Q: What does r2SCAN give for NiAs-type CoS (space group P63/mmc)?
A: The colour CIELAB (L*) is 75, the colour CIELAB (a*) is -3, the colour CIELAB (b*) is 2 and the colour CIELAB (C*) is 3.

Task: estimate the r2SCAN result for orthorhombic CeEuB₈ (space group Cmmm).
Answer: nearest neighbours (B–B) 1.66 Å, nearest neighbours (Ce–B) 2.75 Å and nearest neighbours (Eu–B) 2.75 Å

Task: estimate the r2SCAN result for hexagonal BaCu₂Ga (space group P6₃/mmc).
Answer: electrons per atom (filled shells, Ga 4p) 3.2 and band centre from the Fermi level (filled shells, Ga 4p) -2.38 eV

Task: estimate the r2SCAN result for La10Sn3P3 (space group P-62m).
Answer: absorption of a small sphere in water (400 to 700 nm) 16 μm²/μm³ and absorption of a small sphere in water (700 to 1350 nm) 5.8 μm²/μm³